Simulation summary

compound; symmetry; system; functional; remark; result
FeSi-type ruthenium monosilicide; -; cobalt interstitial; DFT-r2SCAN; -; "Q_Bader(Co), q = +1 -1.25 e; Q_Bader(Co), q = -1 -1.42 e"
zinc-blende InAs; F-43m; Co on In's site; r2SCAN+rVV10; -; "Q_Bader(Co), q = 0 0.56 e; Q_Bader(Co), q = -1 0.58 e"
tetragonal perovskite lead titanium oxide; -; cobalt substitutional on lead; DFT-r2SCAN; this charge state isn't settled; "Q_Bader(Co), q = 0 1.31 e; Q_Bader(Co), q = -1 0.92 e"
CoCl2 (10-14); -; top Co atom (originally bonded to 5 Cl) carrying 1 PEt3, cell area 1.49 nm²; r2SCAN+rVV10; another spin state is close in energy; "Bader charge of the Co atom 1.12 e; summed ligand Bader charge 0.24 e; Co atom outward displacement 0.35 Å; d_min(Co–surface) 2.41 Å; number of bonds anchoring the cobalt atom to the surface that remain 5"
cubic SrTiO3; Pm-3m; Co on Ti's site; DFT-r2SCAN; -; "Q_Bader(Co), q = +2 1.82 e; Q_Bader(Co), q = +1 1.77 e; Q_Bader(Co), q = 0 1.69 e; Q_Bader(Co), q = -1 1.52 e; Q_Bader(Co), q = -2 1.42 e; Q_Bader(Co), q = -3 1.24 e"
diamond (carbon); -; cobalt interstitial; DFT-r2SCAN; -; "Q_Bader(Co), q = +1 0.80 e; Q_Bader(Co), q = 0 0.68 e; Q_Bader(Co), q = -1 0.57 e"
YAl3N4; Cm; interstitial Co, an ordered alloy; DFT-r2SCAN; -; "Q_Bader(Co), q = +3 0.89 e; Q_Bader(Co), q = +2 0.68 e; Q_Bader(Co), q = +1 0.24 e; Q_Bader(Co), q = 0 -0.27 e; Q_Bader(Co), q = -1 -0.77 e"
h-boron nitride; P63/mmc; cobalt substitutional on boron; r2SCAN+rVV10; -; "Q_Bader(Co), q = +1 1.29 e; Q_Bader(Co), q = -1 1.10 e; Q_Bader(Co), q = -2 0.83 e"
3C-silicon carbide; F-43m; cobalt substitutional on silicon; DFT-r2SCAN; this charge state isn't settled; Q_Bader(Co), q = -1 0.86 e
2H-tungsten disulphide; -; cobalt substitutional on tungsten; r2SCAN+rVV10; -; Q_Bader(Co), q = -2 0.91 e
zinc-blende aluminium phosphide; -; cobalt interstitial; DFT-r2SCAN; -; "Q_Bader(Co), q = +2 0.53 e; Q_Bader(Co), q = +1 0.17 e; Q_Bader(Co), q = 0 0.06 e; Q_Bader(Co), q = -1 -0.19 e"
zinc-blende GeSi; -; cobalt interstitial; DFT-r2SCAN; -; "Q_Bader(Co), q = +1 0.29 e; Q_Bader(Co), q = 0 0.06 e; Q_Bader(Co), q = -1 -0.26 e"